DFT results

According to DFT (PBEsol), Ge1 Sc2 Se1 Te3 (Imm2) has a volume of 26.6 Å³/atom.

According to DFT (PBE), B2 Ir2 Pd1 Zn1 (Cc) has a volume of 12.6 Å³/atom.

According to DFT (PBEsol), AlIn2GaAs2P2 (Cmm2) has a volume of 24.0 Å³/atom.

At the DFT (PBE) level, Au1 In1 Sn8 (C222) shows a volume of 27.5 Å³/atom.